Computed values

PbCdTe2 (R3m), sheet, N = 3 layers
functional: r2SCAN
remark: doubtful
electron affinity: 4.20 eV

zinc-blende InSb (F-43m), (110) surface, 6.9 Å film
functional: LDA
electron affinity: 4.74 eV
expt.: electron affinity 4.59 eV (single crystal, (110) face, photoelectric threshold minus gap)

orthorhombic barium germanate, (001)-oriented surface, 6.4 Å thick film
functional: LAK
electron affinity: 1.31 eV

LaYGeI2 (R3m), sheet, 2 layers
functional: HSE06
remark: doubtful: the run may have ended in a false, metastable or unconverged electronic or spin state
electron affinity: 4.13 eV

PbSnS2 (R-3m), (10-10)-oriented surface, 4.8 Å thick film
functional: LAK
electron affinity: 3.79 eV

SnGe3 (R3m), (11-20)-oriented surface, hydrogen-terminated film, 6.4 Å thick
functional: PBE
electron affinity: 3.75 eV

Zn2PBr (R3m), sheet, 1 layer
functional: rVV10
remark: doubtful
electron affinity: 3.95 eV

Ga2AlP3 (Imm2), (100)-oriented surface, 7.7 Å thick film
functional: SCAN
electron affinity: 4.24 eV

GaAlN2 (R3m), (11-20)-oriented surface, 6.3 Å thick film
functional: PBE
electron affinity: 3.80 eV

α-quartz silica, (0001)-oriented surface, 7.3 Å thick film
functional: PBE
electron affinity: 4.68 eV
expt.: SiO2 (amorphous): electron affinity 0.9 eV (300 K, approximate)

TaVO5 (P2_1/m), (010)-oriented surface, 3.7 Å thick film
functional: HSEsol
electron affinity: 4.58 eV

Ti2N2O (Cmc2_1), (010)-oriented surface, 9.0 Å thick film
functional: WC
electron affinity: 2.33 eV